Within r2SCAN meta-GGA, Ti4Mn3Pt (112) [Pmmm, orthorhombic] is found to have a specific surface energy of 1.9 J/m^2.
Within r2SCAN meta-GGA, CaNi3 (10-11) [R-3m, rhombohedral] is found to have a specific surface energy of 1.4 J/m^2.
gamma-C2S (011) was studied in r2SCAN+rVV10, where its specific surface energy equals 1.4 J/m^2.
KAg9Zn2 (110) [I4_1/amd, tetragonal] was studied in r2SCAN meta-GGA, where its specific surface energy equals 0.8 J/m^2.
TlCuMnS2 (001) [I-4m2, tetragonal] was studied in r2SCAN meta-GGA, where its specific surface energy equals 0.2 J/m^2.
Within r2SCAN meta-GGA, CuAl2-type dichromium boride (211) (nonmagnetic calculation) is found to have a specific surface energy of 3.6 J/m^2.
Within r2SCAN meta-GGA, Mn5Fe (021) [Cmmm, orthorhombic] is found to have a specific surface energy of 2.0 J/m^2.
Within r2SCAN meta-GGA, SrAlSi5O2N7 (110) [P1, triclinic] (remark: may be polar) is found to have a specific surface energy of 2.1 J/m^2.
Within r2SCAN meta-GGA, CuHg2AlS4 (101) [I-4, tetragonal] (remark: perhaps lowered by a distortion) is found to have a specific surface energy of 0.5 J/m^2.
HfPtGa (10-11) [P-62c, hexagonal] was studied in r2SCAN meta-GGA, where its specific surface energy equals 1.9 J/m^2.
The (010) surface of CuBeGaSe3 [Cm] was studied in r2SCAN+rVV10, where its specific surface energy equals 0.6 J/m^2.
ZnAlSbTe (010) [Pmm2, orthorhombic] was studied in r2SCAN+rVV10, where its specific surface energy equals 0.6 J/m^2.
Within r2SCAN meta-GGA, the (10-14) surface of BaSrNBr [R3m] is found to have a specific surface energy of 0.3 J/m^2.
The (10-1) surface of MnFeGe2 [P21] was studied in r2SCAN meta-GGA, where its specific surface energy equals 0.8 J/m^2.
Within r2SCAN meta-GGA, the (211) surface of Heusler Co2NbAl [Fm-3m] is found to have a specific surface energy of 3.0 J/m^2.
Within r2SCAN meta-GGA, the (111) surface of Cs2LiTlF6 [Fm-3m] (remark: perhaps lowered by a distortion) is found to have a specific surface energy of 0.6 J/m^2.